Computed values

Crystal  System  Functional  Remark  Log10 of the forward rate constant in s⁻¹ (200 °C)  Log10 of the forward rate constant in s⁻¹ (300 °C)  Log10 of the forward rate constant in s⁻¹ (400 °C)  Log10 of the reaction probability per collision from the gas (300 °C, if the layer doesn't block it)
reaction Ru(C2H5)Cp(CO)2* → Ru(C2H5)Cp(CO)* + CO* on Ru(0001) precovered with 10.1 H per nm²  slab cell with a surface area of 1.59 nm²  harmonic transition-state theory on RPBE//rev-vdW-DF2  the search may have missed a lower arrangement of the layer; may be too fast, as any rise to the separated fragments isn't counted  11.1  11.3  11.5  -8.1